1. Cl<sub>6</sub>InNaTl<sub>2</sub> (space group #87): HSE calculated band gap 4.49 eV
2. monoclinic CoO<sub>6</sub>Sr<sub>2</sub>W: r2SCAN+U Neel temperature 21 K, magnetic ordering temperature in the mean-field approximation 33 K, θ<sub>CW</sub> -32 K, total magnon bandwidth W<sub>mag</sub> 5.8 meV, highest magnon speed 4.0 km s⁻¹; vs experiment: Sr(Co0.5W0.5)O3 (alloy, perovskite, I4/m): Néel temperature 22 K